Formula & Symmetry & Functional & Remark & Highest zone-center phonon frequency [cm-1] \\
\hline
VNbO4 & P-421m & CHGNet 0.3.0 (machine-learned potential) & without LO-TO splitting & 728 \\